Relaxed structures from a DFT study of these cases, among others:
- the reaction HF(g) → HF(surface, split or whole) on fluorinated rutile SnO2(110), with 4.7 terminal F and 4.7 bridging F per nm², after adsorbing 0.8 HF per nm²
- the removal of one surface atom as SnF4(g) on fluorinated rutile SnO2(110), with 4.7 terminal F and 4.7 bridging F per nm², after adsorbing 0.8 HF per nm²
- the reaction HF(g) → HF(surface, split or whole) on fluorinated rutile SnO2(110), with 4.7 terminal F and 4.7 bridging F per nm², after adsorbing 1.6 HF per nm²
- the removal of one surface atom as SnF4(g) on fluorinated rutile SnO2(110), with 4.7 terminal F and 4.7 bridging F per nm², after adsorbing 1.6 HF per nm²
- the removal of one surface atom as H2O(g) on fluorinated rutile SnO2(110), with 4.7 terminal F and 4.7 bridging F per nm², after adsorbing 1.6 HF per nm²
- the reaction HF(g) → HF(surface, split or whole) on fluorinated rutile SnO2(110), with 4.7 terminal F and 4.7 bridging F per nm², after adsorbing 3.1 HF per nm²
- the removal of one surface atom as SnF4(g) on fluorinated rutile SnO2(110), with 4.7 terminal F and 4.7 bridging F per nm², after adsorbing 3.1 HF per nm²
- the removal of one surface atom as H2O(g) on fluorinated rutile SnO2(110), with 4.7 terminal F and 4.7 bridging F per nm², after adsorbing 3.1 HF per nm²

They can include metastable forms and reference structures, such as a clean host or a free molecule. Learned potentials proposed many of the starting structures, and made any amorphous part.

The surface at one coverage (F32H8O84Sn48), relaxed in r2SCAN+rVV10 with the first 78 atoms held:
172
Lattice="11.7086 0 0 4.0184 10.9974 0 0 0 34" pbc="T T F"
F 2.622 1.834 2.001
F 5.241 3.667 2.001
F 7.865 5.499 2.001
F 10.487 7.33 2.001
F 13.108 9.16 2
F 4.019 10.996 2
F 7.162 0.92 2.77
F 9.783 2.751 2.77
F 12.404 4.586 2.769
F 3.317 6.419 2.77
F 5.939 8.251 2.77
F 8.559 10.085 2.769
Sn 11.705 0.003 3.896
Sn 2.618 1.837 3.897
Sn 5.239 3.67 3.898
Sn 7.86 5.502 3.898
Sn 10.481 7.336 3.897
Sn 13.102 9.168 3.897
O 9.626 0.187 4.003
O 4.697 1.655 4.011
O 12.247 2.02 4.004
O 7.318 3.487 4.01
O 3.159 3.853 4.006
O 9.939 5.321 4.011
O 5.781 5.686 4.006
O 12.56 7.154 4.012
O 8.402 7.519 4.005
O 3.473 8.987 4.01
O 11.023 9.352 4.005
O 6.094 10.82 4.011
Sn 5.851 0.004 4.1
Sn 8.472 1.837 4.1
Sn 11.093 3.67 4.098
Sn 13.714 5.503 4.1
Sn 4.627 7.336 4.1
Sn 7.248 9.169 4.099
O 7.161 0.921 5.353
O 9.782 2.755 5.352
O 12.402 4.587 5.352
O 3.316 6.42 5.352
O 5.937 8.254 5.352
O 8.558 10.087 5.352
O 11.704 0.006 5.982
O 2.617 1.838 5.983
O 5.239 3.671 5.984
O 7.86 5.503 5.984
O 10.481 7.336 5.983
O 13.102 9.17 5.983
Sn 1.308 0.92 7.277
Sn 3.929 2.753 7.277
Sn 6.55 4.586 7.278
Sn 9.171 6.419 7.278
Sn 11.792 8.252 7.277
Sn 14.413 10.085 7.277
O 9.217 0.772 7.363
Sn 7.162 0.921 7.416
O 5.106 1.071 7.364
O 11.839 2.604 7.364
Sn 9.783 2.753 7.415
O 7.727 2.903 7.363
O 2.751 4.437 7.364
Sn 12.404 4.586 7.414
O 10.348 4.736 7.364
O 5.373 6.27 7.362
Sn 3.317 6.42 7.415
O 12.969 6.569 7.362
O 7.994 8.103 7.363
Sn 5.938 8.252 7.415
O 3.882 8.402 7.363
O 10.614 9.936 7.362
Sn 8.559 10.085 7.415
O 6.503 10.235 7.362
O 11.706 0.004 8.594
O 2.618 1.837 8.595
O 5.239 3.671 8.595
O 7.86 5.504 8.595
O 10.482 7.336 8.595
O 13.102 9.169 8.594
O 7.171 0.89 9.456
O 9.798 2.727 9.456
O 12.436 4.57 9.457
O 3.326 6.389 9.456
O 5.953 8.225 9.456
O 8.591 10.069 9.458
Sn 2.621 1.818 10.607
O 7.298 3.488 10.626
Sn 5.25 3.652 10.635
O 9.946 5.342 10.598
Sn 10.485 7.317 10.607
O 3.453 8.986 10.626
Sn 13.113 9.151 10.634
O 6.101 10.84 10.597
O 9.64 0.141 10.706
O 4.675 1.67 10.665
O 12.287 1.995 10.681
Sn 11.105 3.666 10.746
O 3.184 3.804 10.738
Sn 7.878 5.487 10.674
O 5.794 5.64 10.706
O 12.539 7.169 10.665
O 8.442 7.494 10.682
Sn 7.26 9.164 10.746
O 11.048 9.302 10.738
Sn 4.033 10.985 10.673
Sn 8.479 1.826 10.762
Sn 2.014 5.495 10.774
Sn 4.633 7.325 10.762
Sn 9.877 10.994 10.775
O 7.141 0.952 12.076
O 9.785 2.802 12.075
O 12.362 4.622 12.095
O 3.296 6.451 12.076
O 5.94 8.3 12.075
O 8.517 10.121 12.095
O 2.696 1.734 12.678
O 5.313 3.559 12.696
O 7.986 5.437 12.655
O 10.56 7.233 12.678
O 13.176 9.058 12.695
O 4.141 10.936 12.654
H 1.918 1.281 13.055
H 9.78 6.783 13.056
F 11.89 2.588 13.792
Sn 6.693 4.595 13.84
F 8.045 8.087 13.792
Sn 14.557 10.094 13.839
O 9.284 0.695 13.937
O 2.823 4.361 13.934
O 5.439 6.194 13.937
O 10.687 9.86 13.934
Sn 3.972 2.706 13.97
Sn 11.836 8.205 13.97
Sn 7.23 0.867 14.145
Sn 9.815 2.682 14.119
Sn 12.479 4.558 14.147
Sn 3.385 6.366 14.145
Sn 5.97 8.181 14.118
Sn 8.634 10.056 14.147
O 5.122 1.047 14.188
O 7.777 2.885 14.179
O 12.986 6.546 14.187
O 3.932 8.384 14.179
O 10.421 4.665 14.534
O 6.576 10.164 14.534
F 5.305 3.688 15.215
F 13.169 9.187 15.215
F 2.641 1.846 15.286
F 7.845 5.449 15.348
F 10.505 7.345 15.286
F 4 10.948 15.348
F 10.258 2.28 15.944
F 6.412 7.78 15.944
F 7.276 0.728 16.045
F 12.759 3.998 15.962
F 3.431 6.227 16.044
F 8.914 9.496 15.962
Sn 1.835 0.146 16.214
Sn 9.699 5.645 16.214
F 3.488 0.246 17.224
F 11.351 5.744 17.225
F 9.125 4.156 17.32
F 5.281 9.656 17.322
F 0.967 1.444 17.35
F 8.83 6.943 17.35
H 11.867 2.614 17.773
H 8.023 8.113 17.773
H 10.426 3.371 17.908
H 11.722 4.227 17.861
H 6.582 8.871 17.91
H 7.879 9.727 17.859
O 11.374 3.369 18.224
O 7.531 8.869 18.225

The surface at one coverage (F32H8O84Sn48), relaxed in r2SCAN+rVV10 with the first 78 atoms held:
172
Lattice="11.7086 0 0 4.0184 10.9974 0 0 0 34" pbc="T T F"
F 2.622 1.834 2.001
F 5.241 3.667 2.001
F 7.865 5.499 2.001
F 10.487 7.33 2.001
F 13.108 9.16 2
F 4.019 10.996 2
F 7.162 0.92 2.77
F 9.783 2.751 2.77
F 12.404 4.586 2.769
F 3.317 6.419 2.77
F 5.939 8.251 2.77
F 8.559 10.085 2.769
Sn 11.705 0.003 3.896
Sn 2.618 1.837 3.897
Sn 5.239 3.67 3.898
Sn 7.86 5.502 3.898
Sn 10.481 7.336 3.897
Sn 13.102 9.168 3.897
O 9.626 0.187 4.003
O 4.697 1.655 4.011
O 12.247 2.02 4.004
O 7.318 3.487 4.01
O 3.159 3.853 4.006
O 9.939 5.321 4.011
O 5.781 5.686 4.006
O 12.56 7.154 4.012
O 8.402 7.519 4.005
O 3.473 8.987 4.01
O 11.023 9.352 4.005
O 6.094 10.82 4.011
Sn 5.851 0.004 4.1
Sn 8.472 1.837 4.1
Sn 11.093 3.67 4.098
Sn 13.714 5.503 4.1
Sn 4.627 7.336 4.1
Sn 7.248 9.169 4.099
O 7.161 0.921 5.353
O 9.782 2.755 5.352
O 12.402 4.587 5.352
O 3.316 6.42 5.352
O 5.937 8.254 5.352
O 8.558 10.087 5.352
O 11.704 0.006 5.982
O 2.617 1.838 5.983
O 5.239 3.671 5.984
O 7.86 5.503 5.984
O 10.481 7.336 5.983
O 13.102 9.17 5.983
Sn 1.308 0.92 7.277
Sn 3.929 2.753 7.277
Sn 6.55 4.586 7.278
Sn 9.171 6.419 7.278
Sn 11.792 8.252 7.277
Sn 14.413 10.085 7.277
O 9.217 0.772 7.363
Sn 7.162 0.921 7.416
O 5.106 1.071 7.364
O 11.839 2.604 7.364
Sn 9.783 2.753 7.415
O 7.727 2.903 7.363
O 2.751 4.437 7.364
Sn 12.404 4.586 7.414
O 10.348 4.736 7.364
O 5.373 6.27 7.362
Sn 3.317 6.42 7.415
O 12.969 6.569 7.362
O 7.994 8.103 7.363
Sn 5.938 8.252 7.415
O 3.882 8.402 7.363
O 10.614 9.936 7.362
Sn 8.559 10.085 7.415
O 6.503 10.235 7.362
O 11.706 0.004 8.594
O 2.618 1.837 8.595
O 5.239 3.671 8.595
O 7.86 5.504 8.595
O 10.482 7.336 8.595
O 13.102 9.169 8.594
O 7.179 0.933 9.433
O 3.298 6.416 9.448
O 5.925 8.259 9.44
O 8.559 10.082 9.447
O 9.785 2.76 9.452
O 12.4 4.593 9.455
Sn 5.241 3.678 10.635
Sn 7.855 5.511 10.631
O 5.802 5.661 10.64
Sn 10.478 7.34 10.644
Sn 13.1 9.166 10.63
Sn 5.864 0.023 10.709
Sn 11.711 0.016 10.671
O 9.654 0.152 10.709
O 4.664 1.691 10.698
Sn 2.602 1.838 10.674
O 12.264 1.991 10.664
O 7.299 3.522 10.675
O 3.179 3.816 10.711
O 9.912 5.361 10.696
O 12.528 7.185 10.693
Sn 4.615 7.329 10.74
O 8.426 7.504 10.674
O 3.455 9.03 10.711
Sn 7.236 9.17 10.739
O 11.038 9.321 10.666
O 6.075 10.845 10.674
Sn 8.482 1.845 10.764
Sn 11.091 3.674 10.773
Sn 13.707 5.499 10.783
O 7.16 0.896 12.008
O 3.303 6.466 12.048
O 5.976 8.192 12.021
O 8.602 10.078 12.025
O 9.786 2.739 12.064
O 12.403 4.57 12.065
O 5.253 3.761 12.679
O 7.861 5.521 12.681
O 10.453 7.346 12.727
O 13.059 9.154 12.686
O 0.026 0.06 12.765
O 2.558 1.785 12.762
H 8.387 10.588 12.835
F 6.435 10.158 13.61
O 5.053 1.152 13.946
Sn 3.95 2.776 13.908
O 2.799 4.469 13.94
Sn 14.356 10.125 13.896
O 9.083 0.736 14.024
O 7.672 2.93 14.034
Sn 6.56 4.624 13.984
O 10.376 4.694 14.014
O 5.386 6.285 14.029
Sn 9.223 6.307 13.96
O 12.935 6.581 14.042
F 7.977 7.963 13.963
Sn 11.801 8.218 13.997
O 3.885 8.486 14.034
Sn 7.016 0.967 14.061
O 11.83 2.554 14.11
Sn 3.304 6.455 14.132
Sn 5.92 8.246 14.058
Sn 1.313 0.936 14.201
Sn 9.756 2.7 14.15
Sn 12.449 4.532 14.157
O 10.713 9.9 14.174
H 9.951 9.791 14.862
F 11.312 0.13 15.309
F 2.594 2.265 15.296
F 5.23 3.745 15.279
O 7.87 5.549 15.279
F 10.432 7.311 15.289
F 13.194 9.089 15.252
F 1.931 0.021 15.792
F 9.009 9.839 15.914
F 3.363 6.487 16.032
F 6.182 8.317 15.964
F 6.926 0.97 16.087
F 9.642 2.792 16.052
F 12.421 4.624 16.054
H 8.032 5.155 16.203
H 6.425 9.307 17.219
F 11.353 9.478 17.152
F 4.421 0.945 17.447
Sn 9.935 10.718 17.484
F 7.925 4.653 17.575
H 6.767 10.799 17.556
H 8.183 3.779 17.934
O 6.643 9.917 17.972
H 7.57 9.668 18.369
F 8.484 2.57 18.645
H 7.829 1.856 18.702
F 8.923 9.552 18.725
F 6.879 0.76 18.828
